SnTe₄Zn₃ [P4/mmm, No. 123]
functional: LDA
density of states within about 0.2 eV of the Fermi energy: 0.306 states/eV per atom

Cu₂MoO₆Re [R-3, No. 148]
functional: MACE-MPA-0 (machine-learned potential)
second-order elastic constant C44: 68.19 GPa

Li₃PS₄ [I-42m, No. 121]
functional: MACE-MPA-0 (machine-learned potential)
cell volume per atom: 19.7 A^3/atom

CuO₄Zn₃ [Cm, No. 8]
functional: MACE-MPA-0 (machine-learned potential)
E_form: -1.29 eV atom⁻¹

KSbO2 [C2/c]
functional: GGA-PBE
theoretical VBM–CBM gap: 1.87 eV

Ge₃N₈Si₃ [Imm2, No. 44], biaxial ε_∥ = +3%, (001) plane
functional: r²SCAN
CBM effective mass: 0.37 mₑ

4H-S₂Sn [P6₃mc, No. 186], biaxial ε_∥ = -0.8%, (0001) plane
functional: PBE+D3(BJ)
a-axis length: 3.639 Å
cell length c: 11.73 Å
density: 4.514 g/cm^3
average nearest-neighbor distance ⟨d_NN⟩: 2.575 Å
smallest first-neighbour distance of sulfur: 2.575 Å
maximum distance from S to its first-shell neighbors: 2.576 Å
experiment: unstrained S2Sn (berndtite-4H, P63mc): a = 3.65, c = 11.8 Å; unstrained S2Sn (α): density 4.5 g/cm³

PtSrZn [Ima2, No. 46], biaxial ε_∥ = +0.8%, (001) plane
functional: SevenNet-l3i5 (machine-learned potential)
cell volume per atom: 22.8 A^3/atom

AlBiO₃ [R3m, No. 160]
functional: revPBE
theoretical E_g^dir: 3.174 eV

Se₂W, 2D slab, -0.5% equibiaxial in-plane strain
functional: r2SCAN+rVV10
E_vac − E_CBM: 3.57 eV

NaCl-type AgI
functional: PBE+D4
E_form: -0.45 eV atom⁻¹
experiment: AgI (phase not stated): formation enthalpy -61.84 kJ/mol (298 K)

AlGaIn₂P₄ [Cm, No. 8]
functional: GGA-PBE
theoretical VBM–CBM gap: 1.04 eV
experiment: Al0.25Ga0.25In0.5P (alloy, F-43m): band gap 2.25 eV (disordered alloy, at direct-indirect crossover composition)